DFT results

interstitial fluorine in amorphous indium gallium zinc oxide (In:Ga:Zn = 10:1:1), at a site where it rests at charge -1 as a fluoride ion, with F bonded to In at 2.19 Å, In at 2.28 Å, In at 2.32 Å, Fermi level at the conduction band minimum, against ½F2 / r2SCAN (remark: a learned potential made the glass; not checked against measurements; one site in one model) / E^f (q = -1) -2.39 eV
AlF₂ adsorbed on the Mo(111) surface / rev-vdW-DF2 (remark: this method missed its lab check) / E_f [reference phases: Al(s), HF(g), H₂(g)] -4.91 eV
interstitial O atom in the vicinity of the a-SiO₂/a-InGaZnO₄ interface, 1.6 Å into the amorphous SiO2 from interface 2, bonded to 2 O at charge +2, bonded to 2 Si at charge -2, Fermi level at the VBM of amorphous InGaZnO4, against O2 molecules / r2SCAN (remark: one site in one model; the defect moves or rebonds away from this site; not converged with the cell's size; not checked against measurements) / defect formation energy E_f for q = -1 2.61 eV / defect formation energy E_f for q = -2 3.67 eV
interstitial N₂ molecule in amorphous In-Ga-Zn oxide (In:Ga:Zn = 5:1:6), at a site beside a void where it rests at charge 0 as an N2 molecule, with N bonded to no metal, and N bonded to In at 2.57 Å, Fermi level at the conduction band minimum, against N2 gas / DD-PBE0 (remark: a learned potential made the glass; not checked against measurements; without dispersion; one site in one model) / E^f (q = 0) 1.48 eV
surface-bound Ru(c-C(CHCH₃)CHCHCHCH) on Ru (0001) / r²SCAN+rVV10//rev-vdW-DF2 (remark: the same calculation in rev-vdW-DF2 missed its lab check) / E_f [reference phases: Ru(s), CH₄(g), H₂(g)] 7.00 eV
CCC on Si-terminated NbSi₂(101̄2) / r²SCAN+rVV10//rev-vdW-DF2 (remark: the same calculation in rev-vdW-DF2 missed its lab check; the surface itself rearranges) / ΔE_form (ref. CH₄(g) and H₂(g)) 4.74 eV
SiH adsorbed on the Co(0001) surface / RPBE//rev-vdW-DF2 (remark: the same calculation in rev-vdW-DF2 missed its lab check) / ΔE_form (ref. SiH₄(g) and H₂(g)) -0.52 eV
OH on O/Rh(111) at an O precoverage of 11.9 atoms/nm², 1.01 nm² cell / r²SCAN+rVV10//rev-vdW-DF2 (remark: the same calculation in rev-vdW-DF2 missed its lab check on clean surfaces; the slab's lower magnetic state isn't used) / ΔE_form (ref. H₂O(g) and H₂(g)) 0.67 eV / change in adsorption energy relative to the clean surface (positive = weaker binding) 0.86 eV
N on O's site in amorphous In-Ga-Zn oxide (In:Ga:Zn = 2:1:3), at an O site originally bonded to Zn at 1.89 Å, In at 2.05 Å, In at 2.12 Å, Fermi level at the conduction band minimum, against ½N2 and ½O2 / DD-PBE0 (remark: a learned potential made the glass; not checked against measurements, and a related check on crystals missed; one site in one model) / E^f (q = +1) 5.41 eV / E^f (q = -1) 4.36 eV
an interstitial N2 molecule in amorphous In-Ga oxide (In:Ga = 1:1), at a site beside a void where it rests at charge 0 as an N2 molecule, with N bonded to no metal, and N bonded to no metal, Fermi level at the conduction band minimum, against N2 gas / HSE06 (relaxed in HSE06) (remark: a learned potential made the glass; not checked against measurements; without dispersion; one site in one model) / E^f (q = 0) 1.54 eV
a-InGaZnO (In:Ga:Zn = 2:1:2) with one O atom replaced by N, at an O site originally bonded to Zn at 2.03 Å, Zn at 2.08 Å, In at 2.11 Å, In at 2.25 Å, Fermi level at the conduction band minimum, against ½N2 and ½O2 / DD-PBE0 (remark: a learned potential made the glass; not checked against measurements, and a related check on crystals missed; one site in one model) / E^f (q = +1) 5.70 eV / E^f (q = -1) 3.57 eV
CH3CH2CH2CH adsorbed on Al-terminated RuAl(100) / RPBE//rev-vdW-DF2 (remark: the same calculation in rev-vdW-DF2 missed its lab check) / ΔE_form (ref. CH₄(g) and H₂(g)) 3.86 eV